{"compound": "Ba2 Hg1 Sn1", "space_group": "P4/mmm", "method": "r²SCAN", "density ρ [g/cm³]": 6.551, "mean nearest-neighbour distance [angstrom]": 3.657, "lattice parameter a [angstrom]": 5.981, "unit-cell parameter c [angstrom]": 4.209, "average distance from Ba to its 8 nearest neighbors [angstrom]": 3.657}
{"compound": "Fe1 Li2 Nb2 Pb2 Ru1", "space_group": "P-4m2", "system": "m/n superlattice, m = 2, n = 2", "method": "r²SCAN", "V/N [A^3/atom]": 15.7}
{"compound": "Hf1 Rh3 Zr2", "space_group": "Immm", "method": "OFR2", "density of states within about 0.4 eV of the Fermi energy [states/eV per atom]": 0.507}
{"compound": "ordered PbSe0.5S0.5", "space_group": "P4/mmm", "system": "m/n superlattice, m = 1, n = 1", "method": "LDA", "V/N [A^3/atom]": 26.2}
{"compound": "CaBi2O4", "space_group": "C2/m", "method": "WC", "median ħω of optical transitions [eV]": 6.128}
{"compound": "TaW2", "space_group": "Fd-3m", "method": "AM05", "calculated band gap Eg [eV]": 0.00}
{"compound": "MnCo2", "space_group": "Fd-3m", "method": "GGA-PBEsol", "net spin moment [μB/atom]": 2.22}
{"compound": "Mn1 Rh2 Y2", "space_group": "Immm", "method": "r²SCAN", "lattice parameter a [angstrom]": 4.142, "length of lattice vector b [angstrom]": 5.878, "unit-cell parameter c [angstrom]": 8.345, "density ρ [g/cm³]": 7.168, "mean nearest-neighbour distance [angstrom]": 2.725, "average distance from Y to its 15 nearest neighbors [angstrom]": 3.284}
{"compound": "Mg3ZnSe4", "space_group": "P-43m", "method": "PBEsol+D3(BJ)", "effective mass of electrons [mₑ]": 0.16}
{"compound": "Ag2 Ga1 In1 Zn2", "space_group": "Pm", "method": "r²SCAN", "V/N [A^3/atom]": 17.7}
{"compound": "fluorite-type PtAl2", "space_group": "Fm-3m", "method": "LDA (VWN)", "density of states within about 0.4 eV of the Fermi energy [states/eV per atom]": 0.394}
{"compound": "Ag1 Mo1 Ru4 Ti2", "space_group": "P4/mmm", "method": "GGA-PBEsol", "heat of formation [eV atom⁻¹]": -0.18}
{"compound": "Br1 Cl1 H2 O2 Sr2", "space_group": "P3m1", "method": "r²SCAN", "effective mass of electrons [mₑ]": 0.39}
{"compound": "PbSnTeSe", "space_group": "Pc", "system": "2 + 2 superlattice", "method": "HSE06", "calculated band gap Eg [eV]": 0.77}
{"compound": "Cu4 Ga1 In1 Mn1 Zn1", "space_group": "P4/mmm", "system": "m/n superlattice, m = 1, n = 1", "method": "PBEsol+DMFT", "largest long-lived d-shell local moment in the paramagnetic state [μB]": 3.277, "instantaneous d-shell moment (maximum over sites) [μB]": 3.462}
{"compound": "Cd1 La2 Si2 Zn1", "space_group": "Imm2", "system": "m/n superlattice, m = 1, n = 1", "method": "TASK", "density of states within about 0.4 eV of the Fermi energy [states/eV per atom]": 0.489}
{"compound": "Ca1 Mg2 Se3", "space_group": "P-3m1", "method": "GGA-PBEsol", "heat of formation [eV atom⁻¹]": -1.51}
{"compound": "Ag1 Cd1 Na1 Se2", "space_group": "P3m1", "method": "AM05", "V/N [A^3/atom]": 23.4}
{"compound": "Mn2Ga2Se5", "system": "sheet", "method": "HSE06", "remark": "not the ground state; doubtful", "calculated band gap Eg [eV]": 0.62}
{"compound": "Al2 C1 Ir1 Ni4 Ru1", "space_group": "P4/mmm", "system": "m/n superlattice, m = 2, n = 2", "method": "GGA-PBEsol", "heat of formation [eV atom⁻¹]": -0.34}
{"compound": "Cr1 Hf1 Se1 Zr1", "space_group": "Pmma", "system": "m/n superlattice, m = 2, n = 2", "method": "PBEsol+DMFT", "remark": "doubtful: the result may owe much to the strain of another method's geometry", "largest long-lived d-shell local moment in the paramagnetic state [μB]": 3.765, "instantaneous d-shell moment (maximum over sites) [μB]": 3.971}
{"compound": "C1 N2 Ti6", "space_group": "P-31m", "method": "r²SCAN", "density of states within about 0.4 eV of the Fermi energy [states/eV per atom]": 0.665, "spin polarization ratio near the Fermi energy [%]": -2.81, "largest atomic spin magnetic moment [μB]": 0.145}
{"compound": "CrRuFeGa", "space_group": "F-43m", "method": "PBEsol+DMFT", "largest long-lived d-shell local moment in the paramagnetic state [μB]": 1.267, "instantaneous d-shell moment (maximum over sites) [μB]": 2.283, "QP mass enhancement": 2.237}
{"compound": "Bi1 In1 Te2", "space_group": "R-3m", "method": "N12", "C44 [GPa]": 31.04, "Poisson's ratio (Voigt–Reuss–Hill average)": 0.225, "polycrystalline longitudinal sound velocity [km s⁻¹]": 2.790, "S-wave velocity of the polycrystalline material [km s⁻¹]": 1.662, "θD from the mean sound velocity [K]": 170.3}